| crystal | symmetry | system | theory | Bader charge of Ir [e] | magnetic moment of Ir [μB] | relaxation volume [Å³] | shortest Ir-Si distance [Å] | shortest Ir-Ti distance [Å] |
|---|---|---|---|---|---|---|---|---|
| TiSi2 | Fddd | Ir(i) | r2SCAN | -3.13 | 0 | 27.4 | 2.22 | 2.62 |